* Hf2Nb2C2PN (space group I4/mmm, tetragonal), neutral N antisite on the P site, 32-atom host supercell, chemical potentials taken from the elemental phases: DFT-PBEsol formation energy -2.51 eV
* MgCdZnTe3 (space group P3m1, trigonal), neutral native Cd interstitial, 24-atom host supercell, chemical potentials taken from the elemental phases: DFT-PBE formation energy 1.94 eV
* Cd3SSeTe (space group P3m1, trigonal), neutral native Cd interstitial, biaxially strained by -1.5% in the (0001) plane (ordered-cell indices), supercell of 24 atoms, chemical potentials of the pure elements: PBEsol+D3(BJ) (remark: doubtful: it includes the strain energy of another functional's geometry) formation energy 1.67 eV
* ordered Sn0.25Si0.25Ge0.5 (space group Pmm2, orthorhombic), neutral Si monovacancy, 32-atom host supercell, chemical potentials taken from the elemental phases: DFT-PBE (remark: doubtful: it includes the strain energy of another functional's geometry) formation energy 1.43 eV
* WAs2 (space group C2/m), neutral As vacancy (6-fold site), 36-atom cell, As-rich: DFT-PBE formation energy 1.23 eV
* K2PtF6 (space group P-3, trigonal), neutral K monovacancy, 27-atom host supercell, chemical potentials taken from the elemental phases: SevenNet-l3i5 (machine-learned potential) formation energy 4.94 eV
* ordered Ga1.5Al0.5O3 (space group R3, rhombohedral), neutral Ga monovacancy (site 2 of 3), 40-atom host supercell, chemical potentials taken from the elemental phases: DFT-r2SCAN formation energy 9.63 eV
* ZnAl6SiN8 (space group Pm, monoclinic), neutral Al monovacancy (site 1 of 4), 32-atom host supercell, chemical potentials taken from the elemental phases: MACE-MPA-0+D3(BJ) (machine-learned potential) formation energy 8.60 eV
* GeSc2SeTe3, neutral Ge monovacancy in a sheet, 28-atom host supercell, chemical potentials taken from the elemental phases: MACE-MPA-0 (machine-learned potential) formation energy 1.01 eV
* ordered Cd0.5Hg0.5Te (space group P3m1, trigonal), neutral Te monovacancy (next to 3 Cd and 1 Hg), 36-atom host supercell, chemical potentials taken from the elemental phases: MACE-MPA-0 (machine-learned potential) formation energy 1.61 eV
* SnSi5C6 (space group C2, monoclinic), neutral Si antisite on the C site (site 3 of 3), 36-atom host supercell, chemical potentials taken from the elemental phases: DFT-r2SCAN formation energy 3.47 eV
* LiGaS2 (space group Pna21, orthorhombic), neutral S monovacancy (site 2 of 2), 32-atom host supercell, chemical potentials taken from the elemental phases: PBEsol+D3(BJ) (remark: doubtful: it includes the strain energy of another functional's geometry) formation energy 3.17 eV
* ordered W0.4Mo0.6S0.6Se1.4 (space group Cm, monoclinic), neutral W monovacancy (next to 3 S and 3 Se), 30-atom host supercell, chemical potentials taken from the elemental phases: rVV10 (remark: doubtful: it relaxed to a cell whose proportions differ from the given one's by over 8%) formation energy 4.90 eV
* K3Cl2Br (space group P-6m2, hexagonal), neutral K monovacancy (next to 3 Br and 3 Cl), 24-atom host supercell, chemical potentials taken from the elemental phases: DFT-PBE formation energy 4.62 eV
* ordered Ga0.25Al0.75As (space group P1, triclinic), neutral Ga monovacancy, 32-atom host supercell, chemical potentials taken from the elemental phases: PET-OMAD-S (machine-learned potential) formation energy 3.50 eV
* SnSb2S2Te2 (space group R-3m, rhombohedral), neutral Sb monovacancy, 28-atom host supercell, chemical potentials taken from the elemental phases: PET-OMat-S (machine-learned potential) formation energy -0.07 eV